Calculated properties

| crystal | space group | case | functional | remark | result |
|---|---|---|---|---|---|
| Si(111), with one OH on each top Si atom | - | ordered monolayer of the aminosilane C22H49NSi (O-H* + R-SiMe2(NMe2) → O-SiMe2R* + HNMe2, R = octadecyl), surface density 2.61 molecules per nm², 1 in each cell | BEEF-vdW on rev-vdW-DF2 geometries | not checked against measurements | reaction energy per molecule (from the uncoated surface and the gas, negative if favourable) -1.68 eV |
| amorphous In-Ga-Zn oxide (In:Ga:Zn = 3:2:1) | - | O atom (bonded to 2 In and 1 Ga; 3.97 Å from the defect) at an O vacancy (charge 0; the missing O was bonded to 1 In, 1 Ga and 1 Zn; nearest metals In at 1.8 Å, Ga at 2.5 Å, Zn at 2.6 Å, Zn at 2.7 Å and In at 3.3 Å) | r2SCAN | such values missed their lab check; a learned potential made the glass; it may ionize in a larger cell | quadrupole coupling C_Q of ¹⁷O 3.70 MHz; field-gradient asymmetry η 0.30 |
| otherwise uncovered (110) surface of InSb | - | reaction H* + H* → H2(g) (recombinative desorption) at two bonded surface atoms (In-H and Sb-H), cell cross-section 1.80 nm² parallel to the surface | transition-state theory on r²SCAN+rVV10 | this method missed its lab check on barriers | log10 of the rate constant of crossing the barrier in s⁻¹ (300 °C) 3.7; log10 of the rate constant of crossing the barrier in s⁻¹ (400 °C) 5.1; log10 of the rate constant of crossing the barrier in s⁻¹ (500 °C) 6.2 |
| Ru2Si | Pnma, no. 62 | ruthenium self-interstitial | r2SCAN | this method missed its lab check on diffusion in compounds; its lowest form is Ru on Si's site plus Si interstitial; the path runs obliquely to this direction | migration barrier (along c) 1.03 eV; activation energy of diffusion, formation plus migration (along c, stoichiometric crystal at 300 °C) 4.57 eV; migration barrier counted from the lowest metastable state on its path (along c) 0.43 eV |
| Si3H8* → SiH3SiHSiH3* + H* on Ni/Si-terminated NiSi(111) with 1.9 Cp/nm² preadsorbed | - | 1.54 nm² of surface per periodic cell | optB88-vdW//rev-vdW-DF2 | not checked against measurements | reaction energy (each species adsorbed separately) -1.41 eV |
| an O vacancy holding two H in amorphous Ga-Zn oxide (Ga:Zn = 1:1) | - | - | HISS | a learned potential made the glass; not checked against measurements | standard deviation over sites of the lowest single-hop barrier (charge 0, from two H on metals to one H on metal and a hydroxyl) 0.17 eV |
| the gas-phase ligand exchange Hf(N(CH3)2)4 + AlCl3 → Hf(N(CH3)2)3Cl + Al(N(CH3)2)Cl2 | - | - | ωB97X-D3(BJ) | - | Hf-N distance (reacting bond in the first reactant) 2.05 Å; Hf-N Mayer bond order (reacting bond in the first reactant) 1.04; Hirshfeld charge on the Hf in the first reactant 0.70 e; Al-Cl distance (reacting bond in the second reactant) 2.07 Å; Al-Cl Mayer bond order (reacting bond in the second reactant) 1.27; Hirshfeld charge on the Al in the second reactant 0.54 e |
| polar Pca2₁ HfO2 with cation-site Sc and anion-site H fractions of 6.25% and 3.12% respectively | - | cell and ions relaxed to zero stress, single Hf30Sc2O62H2 SQS cell, single-domain state, 1 along the long axis, 3 along P measured from the fluorite phase | r2SCAN | not checked against measurements | elastic constant C44 92 GPa; elastic constant C55 90 GPa; elastic constant C66 129 GPa |
| In-Zn-O in the amorphous phase (In:Zn at. ratio 1:5) | - | O atom (bonded to 2 In and 2 Zn; 3.32 Å from the defect) at an O vacancy holding one H (charge +1; as H on metal; the missing O was bonded to 4 Zn; nearest metals Zn at 1.9 Å, Zn at 2.0 Å, Zn at 2.2 Å, Zn at 2.3 Å and Zn at 2.7 Å) | r2SCAN | not checked against measurements; a learned potential made the glass; without the cell's charged background, about 0.2 eV higher per unit of positive charge; with the core hole its sign may differ | initial-state O 1s binding-energy shift (relative to its element's mean in the defect-free film) 0.26 eV; initial-state O 1s binding-energy shift (relative to the same atom without the defect) -0.02 eV |
| Sc-substituted Pbca HfO2 (antipolar orthorhombic), Sc/(all cations) = 6.25%, compensating O vacancy site fraction = 1.56% | - | epitaxially strained to the (001) plane of the polar phase at +3% biaxial strain, in its own lowest-energy orientation, single Hf30Sc2O63 SQS | HSE06 on r²SCAN+rVV10 geometries | not checked against measurements | energy relative to the polar Pca21 film -16.8 meV per formula unit |
| zinc-blende aluminum monophosphide | - | tantalum substitutional on aluminum, uncharged, 2 unpaired e⁻ | HSE06 (partly with r²SCAN force constants) + T-matrix | not checked against measurements; leaves out scattering by the defect's spin or reorientation | lowest resonant phonon-scattering frequency (sharp or broad, from the scattering phase shifts) 2.1 THz |
| bare, unpassivated (100) TiN | - | C atom (in C2H5; bonded to 2 H and C, and to Ti of the surface) of the adsorbed product of the step ZnEt2 → ZnEt* + Et*, coverage 0.86 × 10¹⁴ cm⁻² | RPBE ΔSCF on r²SCAN+rVV10 geometries | its lab check passed, but had no case like this; the product may have lower forms | core-level C 1s binding energy (from the Fermi level, calibrated to one measured line) 283.22 eV |
| copper | Fm-3m, no. 225 | brittle cleavage along a (100) sheet of Be solutes occupying Cu lattice sites, Be areal density 3.92 nm⁻², i.e. 1 per 4 in-plane primitive cells, uncharged cell, interlayer spacing 1.79 Å at the cut | r2SCAN | - | traction (at a rigid opening of 0.25 Å) 17.6 GPa; traction (at a rigid opening of 0.45 Å) 23.0 GPa; traction (at a rigid opening of 0.59 Å) 23.9 GPa; traction (at a rigid opening of 0.65 Å) 23.7 GPa; traction (at a rigid opening of 0.9 Å) 21.4 GPa; traction (at a rigid opening of 1.4 Å) 13.2 GPa |
| F⁻ attack on a SiF3-OSi(OH)3 cluster representing SiO2 with Si–O bond rupture in aqueous medium | - | with 2 extra explicit water molecules and 1 M etchant, via an associative route | ωB97M-V/C-PCM//B3LYP-D4 | this method missed its lab check | Gibbs energy of the reactant complex relative to the separated reactants (25 °C) -5.7 kJ/mol; Gibbs energy of the first intermediate relative to the separated reactants (adduct, 25 °C) -54.5 kJ/mol; Gibbs energy of the second transition state relative to the separated reactants (Si-O forms, 25 °C) -35.1 kJ/mol; Gibbs energy of the second intermediate relative to the separated reactants (adduct, 25 °C) -46.0 kJ/mol; Gibbs energy of the third transition state relative to the separated reactants (2 H transfers, 25 °C) -5.8 kJ/mol; Gibbs energy of the third intermediate relative to the separated reactants (adduct, 25 °C) -25.6 kJ/mol |
| reactant complex of the gas-phase abstraction ScCp2Cl + SiCl3 → ScCp2 + SiCl4 | - | doublet spin state | r²SCAN-D4//ωB97X-D3(BJ) | not checked against measurements | enthalpy at 298 K relative to the separated reactants -56.9 kJ/mol |
| F_O defect in melt-quenched amorphous InGaZnO4 (quench rate: 270 K/ps) | - | averaged over sites | DD-PBE0 | a learned potential made the glass; not checked against measurements; the sites that gave a value needn't be typical | Fermi level, counted upwards from the conduction band minimum, at which the ion takes two electrons and parts into a neutral O vacancy and a distant ion (charge +1) 0.13 eV |
| zinc-blende indium monoarsenide | F-43m, no. 216 | fluorine substitutional on arsenic, relaxed off-site F configuration, +2 charge state | r²SCAN + T-matrix | not checked against measurements; the defect's scattering is probably a little low; a charged defect's resonance can depend on the cell's size; the host's gap nearly or wholly closes in this functional; rough, as a distortion around the defect is nearly unstable | lowest resonant phonon-scattering frequency (sharp or broad, from the scattering phase shifts) 1.2 THz |
| perovskite CaTiO3 with 1 Mg_Ti and 2 Nb_Ti substitutions in 8 formula units | - | most stable configuration found, fully relaxed, P1 symmetry, pseudocubic a ≤ b ≤ c, clamped single-domain values at 0 K | PBEsol | the same calculation in r2SCAN+rVV10 missed its lab check; the cell is polar, so this may be a frozen ferroelectric's response; r2SCAN+rVV10 overestimates undoped CaTiO3's permittivity | mean static permittivity 159; static permittivity along a 159; static permittivity along b 209; static permittivity along c 110 |
| chd adsorbed on Ru(0001) precovered with 2.5 acac per nm² | - | 1.59 nm² cell, acac: acetylacetonate, chd: 1,3-cyclohexadiene | optB88-vdW//rev-vdW-DF2 | the same calculation in rev-vdW-DF2 missed its lab check on clean surfaces | adsorption energy (negative if bound) -1.40 eV |
| monoclinic hafnium dioxide | - | nitrogen substitutional on oxygen adjacent to a lanthanum substitutional on hafnium, charge -1, spin 1/2, on the O site with 4 Hf at a mean 2.20 Å, about C1 symmetry, nucleus: O with 2 Hf at 1.97 to 2.05 Å and 1 La at 2.23 Å, 4.45 Å from the atom with the most spin | r²SCAN on HSE06 geometries | this charge is never the stable one; in a test radical the isotropic part was over 25% off the all-electron value | isotropic ¹⁷O hyperfine coupling a -9.72 MHz; axial ¹⁷O hyperfine coupling b (A∥ = a + 2b) -3.86 MHz |
| monoclinic zirconium oxide | P2_1/c, no. 14 | osmium substitutional on zirconium, charge +2, spin 1, about C1 symmetry, nucleus: O with 1 Os at 2.02 Å and 3 Zr at 2.24 to 2.39 Å, 2.02 Å from the atom with the most spin | PBEsol on HSE06 geometries | - | isotropic ¹⁷O hyperfine coupling a -2.75 MHz; axial ¹⁷O hyperfine coupling b (A∥ = a + 2b) -4.75 MHz; quadrupole coupling eQVzz/h of ¹⁷O -4.95 MHz; net spin on the atom (in its Voronoi cell) 0.104 electrons |
| β-gallia | C2/m, no. 12 | beryllium substitutional on gallium, charge +1, spin 1, on the Ga site with 4 O at a mean 1.84 Å, about C1 symmetry, nucleus: O with 3 Ga at 1.87 to 1.99 Å, 4.65 Å from the atom with the most spin | r²SCAN on HSE06 geometries | a lower, rearranged state exists; in a test radical the isotropic part was over 25% off the all-electron value | isotropic ¹⁷O hyperfine coupling a -26.6 MHz; axial ¹⁷O hyperfine coupling b (A∥ = a + 2b) -19.7 MHz |
| F⁻ attack on a SiF3-OSiH3 cluster representing SiO2 with Si–O bond rupture in aqueous medium | - | 1 additional explicit water molecule(s), etchant 1 mol/L, associative pathway | PBE0-D3(BJ)/SMD//B3LYP-D4 | this method missed its lab check; the change with temperature is unreliable; with so few waters the barrier may be far off | log10 of the Eyring rate per bond in s⁻¹ (80 °C, 1 mol/L of etchant) 1.7 |
| gaseous SiMe(NH2)3 | - | name: triamino(methyl)silane | binary-encounter-Bethe (BEB) theory on G0W0 levels//ωB97X-D3(BJ) | not checked against measurements | total electron-impact ionization cross section at 70 eV 15.0 Å²; total electron-impact ionization cross section at 100 eV 14.6 Å²; total electron-impact ionization cross section at 200 eV 11.5 Å²; total electron-impact ionization cross section at 500 eV 6.75 Å²; total electron-impact ionization cross section at 1000 eV 4.08 Å² |
| B(C2H4NO2)(OH)2(aq) + H2O = B(C2H4NO2)(OH)3⁻ + H⁺ | - | ligand, in any protonation state: glycinate | ωB97M-V/SMD//B3LYP-D4 with no outer waters and a literature proton hydration energy | this method missed its lab check; the method's mean absolute error on like measurements is 4.1 log units | pKa at 25 °C 10.8; standard Gibbs energy of reaction at 25 °C 61.7 kJ/mol |
| β-phase ZrF4(-111) | - | ligand transfer F* + HCOOH → HCOO* + HF, which hands HCOO to a top Zr atom (originally bonded to 6 F), simulation cell with a 1.80 nm² cross-section parallel to the surface | rev-vdW-DF2//r²SCAN+rVV10 | r2SCAN+rVV10 missed its lab check on barriers; the barrier may be largely the molecule's release from another site; the product has a lower form; the saddle may be that of another motion | overall barrier (largest rise from any state to a later one, desorption included) 1.64 eV |
| polar orthorhombic (Pca21) ZrO2 with Y on 6.25% of the cation sites and V on 6.25% of the cation sites | - | cell and ions relaxed to zero stress, single Zr28Y2V2O64 SQS cell, single-domain state, 1 along the long axis, 3 along P measured from the fluorite phase | LDA | not checked against measurements | piezoelectric constant e31 -1.36 C/m²; piezoelectric constant e32 -2.20 C/m²; piezoelectric constant e15 0.26 C/m²; piezoelectric constant e24 0.91 C/m² |
| alpha-quartz SiO2 | P3221 | Hf on Si's site next to Sn on Si's site, charge -1, spin 1/2, about C1 symmetry, nucleus: Si with 4 O at 1.59 to 1.64 Å, 3.03 Å from the atom with the most spin | r²SCAN on HSE06 geometries | a lower, rearranged state exists | net spin on the atom (in its Voronoi cell) 0.002 electrons |
| amorphous InGaZnO_x (In/Ga/Zn molar ratio 2/3/1) | - | O atom (neighbours Zn at 1.96 Å (which has 4 O), In at 2.11 Å (5 O), In at 2.23 Å (6 O), In at 2.46 Å (5 O); 2.14 Å from the defect) at an O vacancy (charge +2; the missing O was bonded to 2 In and 1 Ga; nearest metals In at 1.7 Å, Ga at 2.1 Å, In at 2.5 Å, Ga at 2.8 Å and Zn at 3.0 Å), broadening = 1 eV, energy calibrated to expt. ZnO peak | LAK with a full core hole on r²SCAN geometries | not checked against measurements; a learned potential made the glass; includes a lasting rearrangement of the glass | peak cross-section of the O K-edge absorption (1st of 2 peaks) 1.20 Mb; peak cross-section of the O K-edge absorption (2nd of 2 peaks) 0.74 Mb |
| gaseous PH(NEt2)2 | - | name: bis(diethylamino)phosphine | PBE0-D3(BJ)//ωB97X-D3(BJ) | not checked against measurements | vertical ionization energy 7.51 eV; adiabatic ionization energy 6.87 eV |
| amorphous InGaZnO_x (In/Ga/Zn molar ratio 5/1/6) | - | O atom (bonded to 3 In and 1 Zn; 3.38 Å from the defect) at an O vacancy with one H 2.6 Å away (charge -1; as H on metal; the missing O was bonded to 2 In and 2 Zn; the metals nearest to the vacant site are In at 1.6 Å, In at 1.9 Å, Zn at 2.6 Å, Zn at 2.7 Å and Zn at 2.9 Å) | LAK on r²SCAN geometries | such values missed their lab check; a learned potential made the glass; it may ionize in a larger cell; metals trap two of the electrons, and in HSE06 such forms are almost never as stable as charge +1 | quadrupole coupling C_Q of ¹⁷O -1.76 MHz |
| 4H-carborundum | - | aluminum substitutional on silicon adjacent to an aluminum substitutional on silicon, 4H polytype, charge -1, spin 1/2, on the hexagonal site of Si and the hexagonal site of Si, about Cs symmetry, nucleus: Si with 4 C at 1.83 to 1.90 Å, 1.83 Å from the atom with the most spin, mean of 2 alike | HSE06 | the isotropic part lacks core polarization | principal ²⁹Si hyperfine value (smallest in size) 19.2 MHz; principal ²⁹Si hyperfine value (middle in size) 19.8 MHz; principal ²⁹Si hyperfine value (largest in size) 19.9 MHz |